compound	symmetry	case	theory	remark	result	experiment
Cu2 O2 Sc1 Se2 Y1	P4mm	-	r2SCAN	signs depend on the cell's orientation	Pockels coefficient r51 5.60 pm/V; Pockels coefficient r13 2.02 pm/V; Pockels coefficient r33 0.02 pm/V	-
Ba2 Bi2 Zn1	Ibam	electrons	HSE06+SOC	-	largest ratio of power factor to scattering time at 900 K with a thermopower of at least 100 μV/K in magnitude 26 ×10¹⁰ W/(m K² s)	-
F1 Ir1 S1	P3m1	electrons	r2SCAN+SOC	The undoped crystal's own electrons and holes change the coefficient by 10 μV/K or more up to 10¹⁸ per cm³ at 900 K, and the second set's often at heavier doping and lower temperature too. Those values hang on the gap, and on giving electrons and holes the same relaxation time. r2SCAN usually makes a gap too narrow. HSE06 gives these bands a gap of 1.90 eV	Seebeck coefficient at 600 K and a carrier concentration of 1e+18 cm⁻³ -785 uV/K; Seebeck coefficient at 600 K and a carrier concentration of 1e+19 cm⁻³ -586 uV/K; Seebeck coefficient at 600 K and a carrier concentration of 1e+20 cm⁻³ -388 uV/K; Seebeck coefficient at 600 K and a carrier concentration of 1e+21 cm⁻³ -192 uV/K	-
sulvanite-type copper tantalum telluride	-	-	r2SCAN+rVV10	without LO-TO splitting	highest optical phonon frequency at Γ 226 cm-1	-
Ge1 O5 Sr3	I4cm	-	r2SCAN	has imaginary modes	most imaginary phonon frequency -98 cm-1; highest phonon frequency ω_max 825 cm-1; highest Γ-point LO phonon wavenumber 825 cm-1	-
Ba1 Ge2 P2	P4_2mc	electrons	HSE06+SOC	-	Seebeck coefficient at 600 K and a carrier concentration of 1e+18 cm⁻³ -590 uV/K; Seebeck coefficient at 600 K and a carrier concentration of 1e+19 cm⁻³ -393 uV/K; Seebeck coefficient at 600 K and a carrier concentration of 1e+20 cm⁻³ -207 uV/K; Seebeck coefficient at 600 K and a carrier concentration of 1e+21 cm⁻³ -59 uV/K	-
Na5WO4N	Cmc21	-	r2SCAN	-	high-frequency dielectric constant 3.00; ε_ionic 6.19; index of refraction (n) 1.73; birefringence Δn 0.020; reflectivity below the band gap 0.072; electronic dipole polarizability 14.2 Å³ per formula unit	-
Sn4TeS3	Pm	-	r2SCAN and r2SCAN+rVV10	-	static dielectric constant κ 32.7	-
Mo1 O5 Zr1	C2/c	electrons	r2SCAN+SOC	-	Seebeck coefficient at 600 K and a carrier concentration of 1e+18 cm⁻³ -649 uV/K; Seebeck coefficient at 600 K and a carrier concentration of 1e+19 cm⁻³ -451 uV/K; Seebeck coefficient at 600 K and a carrier concentration of 1e+20 cm⁻³ -261 uV/K; Seebeck coefficient at 600 K and a carrier concentration of 1e+21 cm⁻³ -108 uV/K	-
B2 Rh5 Sc2 Ti1	P4/mbm	holes	r2SCAN+SOC	The undoped crystal's own electrons and holes change the coefficient by 10 μV/K or more up to 10²¹ per cm³ at 300 K, up to 10²¹ at 600 K and up to 10²¹ at 900 K, and the second set's often at heavier doping and lower temperature too. Those values, of which some even have their sign reversed, hang on the overlap, and on giving electrons and holes the same relaxation time. r2SCAN can close a real gap	Seebeck coefficient at 900 K and a carrier concentration of 1e+18 cm⁻³ -11 uV/K; Seebeck coefficient at 900 K and a carrier concentration of 1e+19 cm⁻³ -11 uV/K; Seebeck coefficient at 900 K and a carrier concentration of 1e+20 cm⁻³ -11 uV/K; Seebeck coefficient at 900 K and a carrier concentration of 1e+21 cm⁻³ -10 uV/K	-
ErAsTe	Pnma	-	r2SCAN	-	one-dimensional r.m.s. amplitude of vibration of erbium atoms at 0 K 0.033 angstrom; one-dimensional r.m.s. amplitude of vibration of arsenic atoms at 0 K 0.041 angstrom; one-dimensional r.m.s. amplitude of vibration of tellurium atoms at 0 K 0.036 angstrom	-
terbium manganite	Pnma	-	r2SCAN+U	-	isochoric specific heat capacity (298 K) 0.375 J/(g K)	-
Ni2 O6 Pd1 Ti1	R3	-	r2SCAN+U	without LO-TO splitting	highest optical phonon frequency at Γ 698 cm-1	-
O6 Re2 Sb1	C2/c	-	r2SCAN+SOC	The undoped crystal's own electrons and holes change the coefficient by 10 μV/K or more up to 10²¹ per cm³ at 300 K, up to 10²¹ at 600 K and up to 10²¹ at 900 K, and the second set's often at heavier doping and lower temperature too. Those values, of which some even have their sign reversed, hang on the overlap, and on giving electrons and holes the same relaxation time. r2SCAN can close a real gap. HSE06 gives these bands no gap	undoped Seebeck coefficient along the third-best conducting direction at 300 K -2 uV/K; undoped Seebeck coefficient along the third-best conducting direction at 600 K 2 uV/K; undoped Seebeck coefficient along the third-best conducting direction at 900 K 6 uV/K	-
S4 Sr1 Tb2	Pnma	at 300 K	r2SCAN	-	median free path ℓ of the phonons that carry heat 32 nm; median group velocity of heat-carrying phonons 2.2 km s⁻¹; median relaxation time τ of the heat carriers 12 ps	-
HgCd2S3	Cc	holes	r2SCAN+SOC	The undoped crystal's own electrons and holes change the coefficient by 10 μV/K or more up to 10¹⁸ per cm³ at 900 K, and the second set's often at heavier doping and lower temperature too. Those values hang on the gap, and on giving electrons and holes the same relaxation time. r2SCAN usually makes a gap too narrow. HSE06 gives these bands a gap of 1.51 eV	(S²σ/τ)_max at T = 300 K 16 ×10¹⁰ W/(m K² s); (S²σ/τ)_max at T = 600 K 42 ×10¹⁰ W/(m K² s); (S²σ/τ)_max at T = 900 K 66 ×10¹⁰ W/(m K² s)	-
NaCa4(BO3)3	Ama2	-	HSE06	-	high-frequency dielectric constant 2.86; index of refraction (n) 1.69; birefringence Δn 0.042; reflectivity below the band gap 0.066; electronic dipole polarizability 17.6 Å³ per formula unit	-
B2 Ir2 Zn1	I4/mmm	-	PBEsol+SOC	-	temperature coefficient of resistance (TCR) at 300 K 0.40 % per K; specific electrical resistance at 77 K 2.4 μΩ cm; resistivity of a 8 nm nanowire along the most favorable of the three axes at 300 K 33 μΩ cm; electronic mean free path λ at T = 300 K weighted by contribution to the current 31 nm; τ_Drude (300 K) 55 fs; Wiedemann–Franz estimate of κe at T = 300 K 50 W m⁻¹ K⁻¹	-
Al1 La3 O1	Pm-3m	-	r2SCAN+rVV10	-	vibrational contribution to the free energy at 50 K 29 meV/atom; vibrational contribution to the free energy at 100 K 24 meV/atom; vibrational contribution to the free energy at 200 K 2 meV/atom; vibrational contribution to the free energy at 298 K -31 meV/atom; vibrational contribution to the free energy at 600 K -176 meV/atom; vibrational contribution to the free energy at 1000 K -426 meV/atom	-
F6 Mo1 Na1 Tl2	Fm-3m	-	r2SCAN+U	-	energy above the convex hull 0.0 meV/atom; ρ_calc 6.67 g cm⁻³; ΔEf with SOC -2.521 eV/atom	density = 6.45 g/cm³ (elpasolite, powder)
silicon	Ia-3	-	r2SCAN	-	one-dimensional r.m.s. amplitude of vibration of silicon atoms at 0 K 0.050 angstrom	-
Fe15Ir	Pm-3m	-	r2SCAN	-	ΔVZP/V_static 0.54 % of volume; mean atomic volume Vat (T = 300 K) 12.10 Å3/atom; mass density at 300 K 8.83 g cm⁻³; static-lattice bulk modulus 186 GPa; K(T = 0 K) 182 GPa; K(T = 300 K) 176 GPa	-
Bi1 Cu1 F2 S1	Cmcm	holes	HSE06+SOC	-	Seebeck coefficient at 300 K and a carrier concentration of 1e+18 cm⁻³ 478 uV/K; Seebeck coefficient at 300 K and a carrier concentration of 1e+19 cm⁻³ 284 uV/K; Seebeck coefficient at 300 K and a carrier concentration of 1e+20 cm⁻³ 119 uV/K; Seebeck coefficient at 300 K and a carrier concentration of 1e+21 cm⁻³ 79 uV/K	-
Al1 B3 Ca1 O7	Cmme	at 600 K	r2SCAN	-	phonon thermal conductivity 5.6 W m⁻¹ K⁻¹; isotopically pure κph 5.6 W m⁻¹ K⁻¹; lattice thermal conductivity κL for 100 nm grains 4.8 W m⁻¹ K⁻¹; lattice thermal diffusivity 1.4 mm²/s; CV per unit volume 4.01 MJ/(m³ K); heat-capacity-weighted anharmonic phonon linewidth as a percentage of frequency 3.2	-